First-principles data

With r2SCAN, we obtain for Bi substituting for Sb in Ti6InSb2 in P-62m (16.7% Bi) a lattice constant a of 7.285 Å, a lattice constant c of 3.747 Å, a mean distance from the doped site to its 9 nearest neighbours of 2.885 Å and a change in volume per atom of 0.680 %. With r2SCAN, we obtain for the (0001) surface of Cr2Mn in P-3m1 (12.2 Å film) (remark: doubtful) a work function of 4.1 eV. Calculations on rhombohedral Li₄SrBi₂ in No. 166 with r2SCAN yield a hole mass (harmonic mean over directions) of 0.222 m_e. With HSE06, we obtain for a slab cut parallel to the (112̄0) plane of SrMgZn₂Ge₂ (roughly 9 angstroms thick, using the ordered phase's crystallographic axes, outermost zinc atoms replaced by indium) a computed band gap of 0.0 eV. With PBEsol, we obtain for the (100) surface of BaAu2GaAl in I-4m2 (6.7 Å film) a density of states within about 0.2 eV of the Fermi level of 0.492 states/eV per atom. With HISS, we obtain for a (001) slab of orthorhombic CoNi₂ in No. 71 (t_film = 7.3 Å) (remark: doubtful: it includes the strain energy of another functional's geometry) a surface energy of 1.5 J/m². Calculations on Mo_{V} in rhombohedral Y₂VIr₃ in No. 166 (1 out of 4) with r2SCAN yield a substitution energy of 0.7 eV. Calculations on Ti3WCo2 in P4/mmm with optB88-vdW yield a computed band gap of 0.0 eV. With LDA, we obtain for neutral V_{As} (site 1 of 2) in trigonal Al₃PAsSb in No. 156 (48-atom cell, chemical potentials of the pure elements) (remark: doubtful) a formation energy of 3.8 eV. Calculations on S_{N} (site 1 of 3) in trigonal In₂NP in No. 156 (1 out of 9) with r2SCAN+D3(BJ)-ATM (remark: doubtful) yield a substitution energy of -2.1 eV. Calculations on a (010) slab of monoclinic CaMgF₄ in No. 15 (t_film = 10.8 Å) with PBEsol yield an electron affinity of 2.5 eV. Calculations on the (0001) surface of La8Ir3 in R-3 (12.2 Å film) with MACE-MPA-0 (machine-learned potential) yield a surface energy of 0.6 J/m². Calculations on monoclinic CaAl₂O₄ in No. 11 with HSE06 yield a computed band gap of 6.9 eV. Calculations on Sn substituting for Al (site 3 of 3) in Ag4Al3 in I4mm (1 in 15) with HSE06 yield a density of states within about 0.4 eV of the Fermi level of 0.296 states/eV per atom. With PBEsol, we obtain for a (100) film of V3Rh7 (about 13 Å thick ({110} on the underlying cubic axes)) a lattice constant a of 3.765 Å, a lattice constant b of 5.303 Å, a mean distance to the nearest neighbour of 2.519 Å and a height between the outermost atoms of 11.77 Å. With LDA, we obtain for Zn_{Mg} (site 3 of 3) in monoclinic Mg₅In in No. 12 (1 out of 45) (remark: doubtful: it includes the strain energy of another functional's geometry) a substitution energy of 0.1 eV. Calculations on a (112̄0) slab of hexagonal Ta₂MoN₃ in No. 187 (t_film = 5.8 Å) with r2SCAN+rVV10 yield a work function of 4.5 eV. Calculations on tetragonal Pd₆AgBi in No. 123 with PET-OMat-S (machine-learned potential) yield a bulk modulus of 133 GPa. With r2SCAN, we obtain for a (010) slab of triclinic HfZr₃Nb in No. 2 (t_film = 14.0 Å) a mean distance to the nearest neighbour of 2.864 Å, a distance between the film's outermost nuclei of 13.49 Å and a shortest distance between two atoms of 2.759 Å. Calculations on Hf_{Ti} (next to 1 Ru) in monoclinic Ti₄TaRu in No. 12 (1 out of 24) with PET-MAD-S 1.6 (machine-learned potential) yield a substitution energy of 0.4 eV. With AM05, we obtain for a (010) slab of orthorhombic TiAl in No. 51 (t_film = 13.5 Å) (remark: doubtful: it includes the strain energy of another functional's geometry) a surface energy of 1.8 J/m². Calculations on Pd_{Si} in hexagonal Ti₃C₂Si in No. 194 (1 out of 8) with rev-vdW-DF2 (remark: doubtful: it includes the strain energy of another functional's geometry) yield a substitution energy of 0.8 eV. Calculations on a (010) slab of orthorhombic Ca₆Pd₅Ag in No. 65 (t_film = 14.9 Å) with LDA (remark: doubtful) yield a density of states within about 0.2 eV of the Fermi level of 0.337 states/eV per atom. With r2SCAN, we obtain for a (112̄0) slab of trigonal AgCu₄Al₃ in No. 156 (t_film = 4.1 Å) a mean distance to the nearest neighbour of 2.480 Å, a distance between the film's outermost nuclei of 2.906 Å and a shortest distance between two atoms of 2.313 Å.